Calculated properties

- heavily doped GaP (F-43m) with 1.56% substitution of P by Te ([Te] = 3.9×10²⁰ cm⁻³), periodic array of neutral dopants, at the undoped r2SCAN lattice, no spin-orbit coupling: r2SCAN (remark: not checked against measurements; the sampled k-points may miss some valleys) Fermi level relative to the conduction band minimum of the undoped host at the same electron concentration with a jellium background 0.141 eV
- gas-phase ion-pair formation e⁻ + YCl2(NMe2) → YCl2⁻ + NMe2⁺ (rearranged) + e⁻: CCSD(T)//ωB97X-D3(BJ) (remark: not checked against measurements) thermodynamic threshold (T = 0 K) 7.97 eV
- the gas-phase ligand exchange MoH3Cl2 + SiH4 → MoH4Cl + SiH3Cl: ωB97X-D3(BJ) Mo–Cl interatomic distance for the bond that reacts in the first reactant 2.22 Å, Mayer bond order of the reacting Mo-Cl bond in the first reactant 1.10, Hirshfeld charge of Mo in the first reactant 0.53 e, Si–H bond length (reacting bond, second reactant) 1.48 Å, Mayer bond order in reactant 2 of the Si–H bond involved in the reaction 0.96, Hirshfeld atomic charge q(Si) in the second reactant 0.29 e
- zinc-blende GaP, H interstitial (H_{i}), net spin 0 μB at charge +1 and 1 μB at charge 0, in a metastable form at charge +1: r2SCAN (remark: one charge is never the lowest (negative U); such values missed their lab check) emission linewidth at 0 K for electron capture by the +1 charge state 0.18 eV, PL band width W(0 K) for hole capture by the 0 state 0.18 eV